| compound | case | method | remark | result |
|---|---|---|---|---|
| amorphous HfO2 with 6.7 OH per nm² | reaction O-H* + Hf(NMe2)4 → O-Hf(NMe2)3* + HNMe2 (Hf(NMe2)4 = tetrakis(dimethylamido)hafnium) at a full inhibitor layer of FC6H4NH2 (bound by FC6H4NH2 + OH* → C6H5NF* + H2O; 3.3 per nm²), less one molecule per cell,, 1.19 nm² cell | r2SCAN+rVV10 | one patch of a glass that a learned potential made | Bader charge of the reacting O atom at the transition state -1.38 e; Bader charge of the reacting H atom at the transition state 0.55 e; Bader charge of the reacting Hf atom at the transition state 2.43 e; Bader charge of the reacting N atom at the transition state -1.25 e |
| amorphous Si$_3$N$_4$ film surface with NH$_2$ and NH site densities of 4.3 and 4.3 nm⁻², respectively | bis(1-dimethylamino-2-propoxo)copper adsorbed, 2.33 nm² surface unit cell | rev-vdW-DF2//r2SCAN+rVV10 | not checked against measurements; one patch of a glass that a learned potential made; the slab has a lower form | molecular adsorption energy (negative if bound) -1.16 eV |
| pristine Ru(0001) | bis(ethylcyclopentadienyl)ruthenium adsorbed on a full inhibitor layer of butyl(dimethylamino)dimethylsilane (bound by SiMe2(nBu)(NMe2) → SiC8H20N* + ½ H2; 1.9 per nm²), 1.57 nm² surface unit cell | optB88-vdW//r2SCAN+rVV10 | not checked against measurements | molecular adsorption energy (negative if bound) -1.11 eV |
| model native oxide of W: a-WO$_3$, 4.1 OH nm⁻² | tricarbonyl(trimethylenemethane)ruthenium adsorbed on a full inhibitor layer of 3-hexyne (bound by hexyne + H* → C6H11*; 2.7 per nm²), 1.46 nm² surface unit cell, gas-phase pressure of 10 Pa | transition-state theory on rev-vdW-DF2//r2SCAN+rVV10 | not checked against measurements; one patch of a glass that a learned potential made; with estimated vibrations | log10 of the equilibrium fractional coverage by the intact molecule, ignoring reactions (250 °C) -8.9 |
| AlN(0001), with NH2 on three in four of the top Al atoms and NH3 on the rest, carrying the product of N-H* + MoO2(acac)2 → N-MoO(OH)(acac)2* | reaction MoO(OH)(acac)2* + H2 → (MoO(OH)(acac)2·H2)* (with its H-H bond parted), 1.00 nm² surface unit cell | r2SCAN+rVV10 | not checked against measurements; its electronic state is in doubt; the path was followed in a higher electronic state; the polar slab has an unscreened field; the precursor's own reaction is doubtful; the reference surface relaxed to a lower form | reaction energy (from the separated reactants to the adsorbed products) 0.07 eV |
| pristine (100) surface of TiN | tricarbonyl(trimethylenemethane)ruthenium adsorbed on a full inhibitor layer of phenol (bound by phenol → C6H5O* + ½ H2; 5.6 per nm²), 1.78 nm² surface unit cell, gas-phase pressure of 10 Pa | transition-state theory on r2SCAN+rVV10 | not checked against measurements; with estimated vibrations | log10 of the equilibrium fractional coverage by the intact molecule, ignoring reactions (250 °C) -10.5 |
| a-MoO$_3$ with 4.1 OH/nm² (Mo native oxide model) | inhibitor layer of bis(dimethylamino)dimethylsilane (bound by SiMe2(NMe2)2 + H* → SiC4H12N* + C2H7N), 1.46 nm² surface unit cell | r2SCAN+rVV10 | this method missed its lab check on layers' densities and losses; one patch of a glass that a learned potential made; this layer may not form | reaction energy per added molecule (from 0 to 0.7 per nm²) -1.38 eV |
| bare TaN(100) (cubic, distorted) | reaction aniline → NHPh* + H* (by N-H scission, on the surface's metal atoms), 1.54 nm² surface unit cell | r2SCAN+rVV10 | this method missed its lab check on barriers; a structure isn't fully relaxed; the ideal slab's distortion is peculiar to this cell | activation barrier (from the adsorbed state) 1.58 eV; transition-state energy (relative to the separated reactants) -0.79 eV |
| pristine Ir(111) | reaction MoCl5 → MoCl4* + Cl* at a full inhibitor layer of (dimethylamino)trimethylsilane (bound by SiMe3(NMe2) → SiC5H14N* + ½ H2; 1.9 per nm²), less one molecule per cell,, 1.59 nm² surface unit cell, gas-phase pressure of 10 Pa | transition-state theory on rev-vdW-DF2//r2SCAN+rVV10 | not checked against measurements; with estimated vibrations | Arrhenius activation energy of the reaction from the adsorbed state (400 °C) 0.33 eV; log10 of the rate constant of the reaction from the adsorbed state in s⁻¹ (400 °C) 10.8; log10 of the reverse rate constant in s⁻¹ (400 °C) 10.1; log10 of the forward rate per site in s⁻¹, ignoring the reverse reaction (400 °C) 4.1 |
| OH-terminated disordered RuO$_2$ layer on Ru(0001) at 3.8 OH/nm², modelling native ruthenium oxide | reaction O-H* + Ru(tmm)(CO)3 → O-Ru(CO)3(tmm·H)* (Ru(tmm)(CO)3 = tricarbonyl(trimethylenemethane)ruthenium) at a full inhibitor layer of acetylacetone (enol) (bound by Hacac + OH* → C5H7O2* + H2O; 2.5 per nm²), less one molecule per cell,, 1.57 nm² surface unit cell, gas-phase pressure of 10 Pa | transition-state theory on r2SCAN+rVV10 | not checked against measurements; from a constrained structure, not a true saddle; one patch of a glass that a learned potential made; the product can fall back, so it assumes a further step that takes 1 s; the true top may be higher; with estimated vibrations | log10 of the net rate per site in s⁻¹, ignoring competing reactions (150 °C) -6.7; log10 of the net rate per site in s⁻¹, ignoring competing reactions (250 °C) -8.1; log10 of the net rate per site in s⁻¹, ignoring competing reactions (350 °C) -9.0 |
| amorphous TiO$_2$ with 4.1 OH/nm² | TiCl4 adsorbed on a full inhibitor layer of acetylacetone (enol) (bound by Hacac + OH* → C5H7O2* + H2O; 2.0 per nm²), less one molecule per cell,, 1.46 nm² surface unit cell | transition-state theory on rev-vdW-DF2//r2SCAN+rVV10 | not checked against measurements; a better pose may have been missed; one patch of a glass that a learned potential made; with estimated vibrations | Arrhenius activation energy of molecular desorption (250 °C) 0.68 eV; log10 of the rate constant of molecular desorption in s⁻¹ (150 °C) 9.2; log10 of the rate constant of molecular desorption in s⁻¹ (250 °C) 10.8; log10 of the rate constant of molecular desorption in s⁻¹ (350 °C) 11.8 |
| bare W(110) | reaction [C5H15N2Si]* + Hf(NMe2)4 → NMe2* + [C5H15N2Si]Hf(NMe2)3* (Hf(NMe2)4 = tetrakis(dimethylamido)hafnium) at a full inhibitor layer of tris(dimethylamino)(methyl)silane (bound by SiMe(NMe2)3 → SiC5H15N2* + C2H6N*; 1.3 per nm²), 1.48 nm² cell | optB88-vdW//r2SCAN+rVV10 | not checked against measurements; from a constrained structure, not a true saddle | transition-state energy (relative to the separated reactants) 2.84 eV; activation barrier (from the adsorbed state) 3.92 eV |
| bare NiAl(110) | MoO2Cl2 adsorbed on a full inhibitor layer of aniline (bound by aniline → C6H6N* + ½ H2; 4.3 per nm²), 0.92 nm² cell, gas at 10 Pa | transition-state theory on r2SCAN+rVV10 | not checked against measurements; it binds more strongly between the inhibitors; rates may be too high at low temperature; with estimated vibrations | log10 of the equilibrium fractional coverage by the intact molecule, ignoring reactions (400 °C) -10.5 |
| bare Ru(0001) versus α-cristobalite SiO2(101) with 4.9 single silanols per nm² | initial uptake of tricarbonyl(trimethylenemethane)ruthenium with no inhibitor, precursor gas at 10 Pa | transition-state theory on rev-vdW-DF2//r2SCAN+rVV10 (no better than guessing on published processes) | this method missed its lab check on sticking probabilities; first steps on ideal surfaces, not a film's selectivity; this approach missed its lab check on selectivity; uptake on Ru(0001) may be too high; uptake on hydroxylated cristobalite may be too low | log10 of the uptake rate on Ru(0001) over that on hydroxylated cristobalite (150 °C) 13.4 |
| NiSi(010) without adsorbates, in the Pnma convention that takes b as the shortest axis | bis(ethylcyclopentadienyl)ruthenium adsorbed on a full inhibitor layer of (dimethylamino)trimethylsilane (bound by SiMe3(NMe2) → SiC5H14N* + ½ H2; 0.9 per nm²), 1.13 nm² surface unit cell, gas-phase pressure of 10 Pa | transition-state theory on r2SCAN+rVV10 | not checked against measurements; the slab has a lower form; with estimated vibrations | log10 of the equilibrium fractional coverage by the intact molecule, ignoring reactions (250 °C) -4.0 |
| bare Cu(111) | bis(diethylamino)silane adsorbed on a full inhibitor layer of aniline (bound by aniline → C6H6N* + ½ H2; 5.4 per nm²), less one molecule per cell,, 1.48 nm² cell | optB88-vdW//r2SCAN+rVV10 | not checked against measurements | molecular adsorption energy (negative if bound) -0.80 eV |